Simulation summary

## amorphous InGaZnO4 (a-InGaZnO4), O atom (bonded to 1 In and 2 Ga at 1.83 to 2.20 Å), defect-free, melt-quenched sample 3
r2SCAN meta-GGA results
remark: such values missed their lab check; a learned potential made the glass
¹⁷O quadrupole coupling constant (C_Q): 4.84 MHz
quadrupolar asymmetry parameter ηQ: 0.13